Computed values

InGaMgO4 (R3m) | PBE (remark: doubtful: it includes the strain energy of another functional's geometry) | formation energy from the elements -1.98 eV per atom
rhombohedral ZnIn<sub>2</sub>S<sub>4</sub>, two-dimensional (2D) nanosheet, layer number N = 1 | r²SCAN+D4 | formation energy from the elements -0.76 eV per atom
delafossite CuInO2 (R-3m), (11-20) surface, 8.3 Å film | PBEsol | specific surface energy 0.98 J m⁻²
TaMoS<sub>2</sub>Se<sub>2</sub> (#160) | PBE+D3(BJ) | a 3.294 angstrom | c lattice constant 36.30 angstrom